Computed values

With r²SCAN, we obtain for an ordered alloy with Se on 1 of 16 Si sites in Si (Fd-3m) (neutral Si15Se cell of symmetry F-43m, in tension along [111], other stresses relaxed) (remark: the structure may change to another form before the highest stress) a volume strain εV in tension at ε = 4.4% of 1.7 %, a volume strain εV in tension at ε = 4.7% of 1.9 %, a volume strain εV in tension at ε = 5% of 2.1 %, a volume strain εV in tension at ε = 7.5% of 3.8 %, a volume strain εV in tension at ε = 10% of 5.6 % and a volume strain εV in tension at ε = 12.5% of 7.4 %. Calculations on an ordered alloy with B on 1 of 2 Al sites in AlN (P63mc) (wurtzite structure, neutral AlBN2 cell of symmetry P3m1, B fills whole (0001) planes, in tension along [0001], other stresses relaxed) with r²SCAN yield a volume strain εV in tension at ε = 15% of 11.7 %, a volume strain εV in tension at ε = 16.2% of 12.8 % and a volume strain εV in tension at ε = 17.5% of 14.0 %. With r²SCAN, we obtain for an ordered alloy with Al on 1 of 2 Ga sites in GaN (P63mc) (wurtzite structure, neutral GaAlN2 cell of symmetry P3m1, Al fills whole (0001) planes, in shear on (10-10) along [-12-10], other stresses relaxed) a relative volume change at 21% shear strain of -1.6 %, a relative volume change at 24.5% shear strain of -2.4 %, a relative volume change at 28% shear strain of -3.3 % and a relative volume change at 31.5% shear strain of -4.6 %. Calculations on an ordered alloy formed by replacing 1 out of every 4 As atoms with Sb in gallium arsenide (F4̄3m) (charge-neutral Ga₄As₃Sb cell with P4̄3m symmetry, under [111] uniaxial tensile stress, remaining stresses zero) with r²SCAN yield a volume strain εV in tension at ε = 1% of 0.6 %, a volume strain εV in tension at ε = 2.5% of 1.7 %, a volume strain εV in tension at ε = 5% of 3.4 %, a volume strain εV in tension at ε = 7.5% of 5.3 %, a volume strain εV in tension at ε = 10% of 7.4 % and a volume strain εV in tension at ε = 12.5% of 9.5 %.